Calculated properties

wurtzite AlN (P63mc), B on Al's site next to Zr on Al's site, charge -1, spin 1, about Cs symmetry, nucleus: Al with 4 N at 1.90 to 1.91 Å, 2.97 Å from the atom with the most spin, mean of 2 alike | HSE06 (remark: sensitive to the k-mesh; the isotropic part lacks core polarization) | a_iso(²⁷Al) 9.78 MHz | b(²⁷Al) = (A∥ − A_iso)/2 3.66 MHz